Crystal	Symmetry	System	Theory	Remark	Result
Li2PdI6	P-31m	sheet, 2 layers	mBEEF	-	ionization energy 6.60 eV
Hf₃S₃Se₂Te	P3m1	Sb(Te) defect, 1-in-4 replacement	rVV10	-	density of states within about 0.4 eV of the Fermi level 0.208 states/eV per atom
Sc₂RuNi	P4/mmm	Cu(Ni) defect, 1-in-8 replacement	r²SCAN+SOC	-	density of states within about 0.4 eV of the Fermi level 0.431 states/eV per atom
Hg2Zn3S3Se2	R3m	I substituting for Se (site 1 of 2), 1 in 8	SevenNet-l3i5+D3(BJ) (machine-learned potential)	-	substitution energy -0.13 eV
SrCuSb	P6₃/mmc	(11-20) surface plane, film 4.5 angstroms in thickness	HSE06 hybrid DFT	doubtful: it includes the strain energy of another functional's geometry	surface energy 0.73 J/m2
In₄GaAs₅	I-4	(100) surface plane, film 19.0 angstroms in thickness	HSEsol	-	electron affinity 3.79 eV
Mg₂NiO₃	P-3m1	(11-20) surface plane, film 4.5 angstroms in thickness	r²SCAN+rVV10	-	surface energy 2.66 J/m2
FeCo5Ni12	Cmmm	-	DFT (PBEsol)	-	energy of formation -0.02 eV/atom